Formula & Symmetry & System & Functional & Remark & Result \\
\hline
AlCo & Pm-3m, No. 221 & atomic site-swapping disorder, Bragg–Williams order parameter 0.91, with 1 for perfect order and 0 for complete disorder, initialized ferromagnetically & DFT (PBEsol) & from only two cells; a cell was relaxed with other moments than it ended with & density 6.27 g/cm³; volume change from the perfect crystal with as many sites (uncertain by 0.5 points or more) 1.4 % \\
solid Cr(C9H10O)(CO)3 (C9H10O has SMILES CC1COc2ccccc21) & - & molecular crystal, space group C2/c, Z = 8 in the primitive cell & rev-vdW-DF2 & - & density 1.616 g/cm³; lattice constant along the unique axis 7.431 Å \\